Computed values

Calculations on RhMgGe3 (I4mm, No. 107) with GGA-PBEsol yield an average volume per atom of 18.1 A^3/atom.